r²SCAN on r²SCAN+rVV10 geometries predicts that a surface O atom (bonded to 3 Zr, and to Si of the adsorbate; 0.1 Å below the adsorbate-free surface's top heavy atom) beside intact adsorbed SiH2I2 on bare, unpassivated (1̄11) surface of the monoclinic polymorph of ZrO₂ (adsorbed at a surface density of 0.75 × 10¹⁴ per cm²) (remark: partly dissociated, with a bond stretched by over 18%; at best metastable, as a reacted form is lower) has a ground-state partial charge on O from Bader analysis of -1.56 e and an O Bader charge (core-hole state, incl. hole charge) of -0.94 e.
r²SCAN with half a core hole gives an O atom (neighbours Zn at 1.94 Å (which has 4 O), Zn at 1.95 Å (4 O), Zn at 1.98 Å (4 O), Zn at 2.10 Å (4 O)) in amorphous In-Zn oxide (In:Zn = 1:3) (defect-free, quenched sample 6, 1 eV broadening, energy scale calibrated to ZnO's measured peak) (remark: not checked against measurements; a learned potential made the glass) an O K-edge absorption intensity at the top of peak 1 of 3 (as a cross section) of 0.85 Mb, an O K-edge XANES peak height (absolute cross section, 2nd of 3 peaks) of 1.18 Mb and a maximum cross-section of the 3rd of 3 peaks in the O K-edge absorption spectrum of 0.71 Mb.
HSE06 gives the Coᵢ defect in orthorhombic Sb₂S₃ (remark: a lower state may be missing; less sure for a partly filled d or f shell; this method missed its lab check) a (+2/0) level relative to the valence band maximum of 1.15 eV and a (+2/0) level's depth below the conduction band minimum of 0.69 eV.
DD-r²SCAN gives a Mg(Ga)-Se(As) pair in cubic GaAs (lowest-energy configuration for each charge state) a relaxation volume of the defect with charge 0 of 8.8 Å³, a biaxial strain coefficient of the formation energy, (001) plane, tensile strain positive, charge state q = 0 of -47 meV/%, a minimum ∂E_form/∂ε over orientations, uniaxial tension along [110] with lateral relaxation, charge state 0 of -27 meV/% and a strain derivative of the defect formation energy for uniaxial stress along [110] (tensile strain positive), charge state 0, maximum over defect orientations of -20 meV/%.
optB88-vdW//rev-vdW-DF2 predicts that I adatom on Al-terminated NiAl(100) (remark: the same calculation in rev-vdW-DF2 missed its lab check) has a chemisorption or physisorption energy (negative if bound) of -3.34 eV and a ΔE_form (ref. HI(g) and H₂(g)) of -2.26 eV.
r²SCAN ΔSCF on r²SCAN+rVV10 geometries predicts that an O atom (in C3H9O5Si; bonded to O and C) of the adsorbed product of the step O-SiMe(OMe)2* + O3 → O-Si(OMe)2(OOOMe)* (earlier: SiMe(OMe)3 binds at O-H and loses OMe as MeOH) on silanol-terminated SiO₂ (α-cristobalite, (101) face) with 4.9 single ≡Si–OH sites per nm² (adsorbed at a surface density of 0.61 × 10¹⁴ per cm²) (remark: not checked against measurements; the product may have lower forms) has an initial-state O 1s CLS vs O bonded to O in O₃(g) of -0.45 eV.
r²SCAN+rVV10//rev-vdW-DF2 gives CH₃CH₂OH* dissociation to CH₃CH₂O* + H* on CH₂CHCHCH₂/Mo(110) with 1.8 CH₂CHCHCH₂ species/nm² (lateral cell area: 1.12 nm²) (remark: not checked against measurements; the layer has a lower arrangement that the search missed) a reaction energy relative to isolated adsorbed species, without coadsorbate interactions of -1.91 eV.
r²SCAN ΔSCF on r²SCAN+rVV10 geometries gives a C atom (in C6H7; bonded to 3 H and C) of reacted Pt(MeCp)Me3 (split into C3H9Pt (on Al) and C6H7 (on Al)) on pristine aluminum (111) substrate (adsorbed at a surface density of 0.91 × 10¹⁴ per cm²) (remark: not checked against measurements; other products may be lower) an initial-state part of the C 1s shift (relative to C bonded to 3 H and C in gaseous Pt(MeCp)Me3, after adding the adsorbate-free surface's work function) of 0.45 eV.
HSE06 ΔSCF on r²SCAN+rVV10 geometries gives an S atom (bonded to 2 H, and to Ge of the surface) of intact adsorbed H2S on clean Ge(100)-p(2×2) surface with asymmetric dimers (adsorbed at a surface density of 0.78 × 10¹⁴ per cm²) (remark: not checked against measurements; less sure, as electrons probably drifted into a level that the hole pulls down) a S 2p3/2 binding energy shift relative to S bonded to 2 H in gas-phase H₂S of -0.92 eV.
PBEsol ΔSCF on r²SCAN+rVV10 geometries predicts that a surface Mg atom (bonded to 5 O, and to O of the adsorbate; 0.1 Å above the adsorbate-free surface's top heavy atom) beside intact adsorbed iPrOH on clean MgO(100) slab (adsorbed at a surface density of 0.71 × 10¹⁴ per cm²) has a ΔE_B(Mg 2p3/2) relative to the substrate line of 0.53 eV.
harmonic transition-state theory on r²SCAN+rVV10//rev-vdW-DF2 predicts that the reaction Ti(N(CH3)2)2Cl2* → Ti(CH3NCH2)(N(CH3)2)Cl2* + H* on Si-terminated C54-TiSi2(111) precovered with 8.8 Cl per nm² (lateral cell area: 1.36 nm²) (remark: the same calculation in rev-vdW-DF2 missed its lab check on clean surfaces' barriers; the surface itself rearranges; the layer rearranges into a lower form than its reference; the barrier may be too high, as the path starts above the reactants' lowest state; counts from the reactant's rearranged layer; the top may be too high, as its layer is in a higher form than the reactant's; the search may have missed a lower arrangement of the layer; may include a further rebuilding of the surface; may be too fast, as any rise to the separated fragments isn't counted) has a base-10 logarithm of the forward reaction rate constant in s⁻¹ at 200 °C of -5.0, a base-10 logarithm of the forward reaction rate constant in s⁻¹ at 300 °C of -2.0 and a base-10 logarithm of the forward reaction rate constant in s⁻¹ at 400 °C of 0.2.
r2SCAN predicts that an O atom (bonded to 1 In, 1 Ga and 1 Zn; 3.14 Å from the defect) at an O vacancy holding one H (charge -1; as H on metal; the missing O was bonded to 1 In and 2 Zn; nearest metals Zn at 1.8 Å, In at 1.9 Å, Zn at 1.9 Å, In at 3.1 Å and Ga at 3.5 Å) in a-InGaZnO (In:Ga:Zn = 3:1:2) (remark: such values missed their lab check; a learned potential made the glass; it may ionize in a larger cell; metals trap two of the electrons, and in HSE06 such forms are almost never as stable as charge +1) has an electric quadrupole coupling constant C_Q of the O-17 nucleus of 5.20 MHz and a η (EFG) of 0.89.
RPBE//rev-vdW-DF2 gives C adlayer on the Al-terminated Ni₂Al₃(101̄1) surface (lateral cell area: 1.21 nm²) (remark: not checked against measurements; the surface itself rearranges; lies above a mixture of thinner and denser layers in rev-vdW-DF2) a mean reaction energy per adsorbate for forming the adlayer from CH₄(g) and H₂(g), at 5.8 nm⁻² of 2.15 eV and a mean reaction energy per adsorbate for forming the adlayer from CH₄(g) and H₂(g), at 8.3 nm⁻² of 2.31 eV.
r²SCAN+rVV10 gives one HF molecule on free-standing graphene containing a divacancy with 4 N atoms substituted at its rim (remark: r2SCAN+rVV10 missed its lab check on the few such cases measured) a permeation transition-state energy relative to the gas phase of 3.10 eV, a physisorption energy (negative if bound) of -0.700 eV and a penetration barrier relative to the physisorption minimum of 3.80 eV.
r²SCAN with HSE06 band edges predicts that the Sr(Hf) defect in HfZrO₄ (hafnium zirconium oxide) (P1̄) (ordered alloy) (remark: a further charge may be stable) has a highest thermodynamically stable charge state of 0.00 e and a lowest stable charge state q of -2 e.
PBEsol gives the A step, running along a close-packed direction and exposing a square microfacet, on Ti-terminated (111) terraces of TiN (titanium nitride) (Fm3̄m) (unreconstructed single-layer step, vicinal (335) surface, terrace width 9.5 Å, most stable edge termination in PBEsol at mid-range chemical potentials, lowest-coordinated atom 3-fold N, excess of 1.3 N atoms per period relative to bulk plus terraces) a drop in ledge energy per repeat length on geometry optimization of 954 meV, a number of extra broken bonds per step period relative to the terraces (2.53 Å cutoff) of 0.00, a period along the step edge of 2.98 angstrom and a h_step of 2.43 angstrom.